Computed values

When the (10-11) surface of Hf2Zr3N4 (P-3m1, No. 164) (8.2 Å film) is calculated with r²SCAN+SOC (remark: doubtful: it includes the strain energy of another functional's geometry), the surface energy per unit area is 2.20 J m⁻².
We ran r2SCAN meta-GGA on the (010) surface of Au5Zn2Al2 (C2/m, No. 12) (6.5 Å film) and found that its surface energy per unit area is 0.85 J m⁻².
We ran r2SCAN meta-GGA on the (110) surface of VFeGa (I4mm, No. 107) (18.1 Å film) and found that its surface energy per unit area is 1.93 J m⁻².
When the (100) surface of CaTi2WO8 (C2/m, No. 12) (7.0 Å film) is calculated with optB86b-vdW (remark: doubtful: it includes the strain energy of another functional's geometry), the surface energy per unit area is 0.62 J m⁻².
We ran DFT (PBEsol) on the (100) surface of Hf5In2 (C2/m) (18.9 Å film) and found that its surface energy per unit area is 2.00 J m⁻².
When the (010) surface of Mg2Ir2Al (Immm) (11.1 Å film) is calculated with PET-MAD-S 1.6 (machine-learned potential), the surface energy per unit area is 2.21 J m⁻².
When the (11-20) surface of PtPd2Ni4 (R3m, No. 160) (6.6 Å film) is calculated with r²SCAN+rVV10 (remark: doubtful: it includes the strain energy of another functional's geometry), the surface energy per unit area is 2.35 J m⁻².
When the (001) surface of Ta3Al2C (P4132, No. 213) (3.5 Å film) is calculated with r²SCAN+SOC, the surface energy per unit area is 3.02 J m⁻².